Computed values

When the (100) surface of PrCrO4 (space group I41/amd) (3.6 Å film) is calculated with PBEsol+DMFT, the largest lasting moment of a d shell in the paramagnet is 0.976 μB, the largest instantaneous moment of a d shell is 1.808 μB and the mass enhancement of the quasiparticles is 2.197.
When a free-standing 2D crystal of WFeO4Cl (space group P4/nmm, tetragonal) (1 ML) is calculated with PBEsol+DMFT (remark: not the ground state), the largest lasting moment of a d shell in the paramagnet is 4.672 μB and the largest instantaneous moment of a d shell is 4.704 μB.